Calculated properties

Calculations on MgZn$_3$Se$_4$ (space group #121) with strained cells' stresses (r²SCAN+rVV10) yield a longitudinal modulus, as AMSET was given it of 97 GPa.